We ran HSE on the (11-20) surface plane of rhombohedral scandium bismuth sulfide Sc2BiS (R-3m) (thickness t = 5.7 Å) and found that its density of states within about 0.2 eV of the Fermi level is 0.254 states/eV per atom.